Computed values

P-3m1 SnS2(0001) on P-1 In4Sn3O12(01-1) by r²SCAN+rVV10 with HSE06 band edges → valence-band offset (SnS$_2$ minus In$_4$Sn$_3$O$_{12}$) 0.454 eV, conduction-band offset (SnS$_2$ minus In$_4$Sn$_3$O$_{12}$) -0.0432 eV